NaLiNb2O6 [R3], at 2 GPa by PET-OMAD-S (machine-learned potential) -> volume 11 Å³ per atom
AsB2In2N3 [Pmm2] by rVV10 -> volume 17 Å³ per atom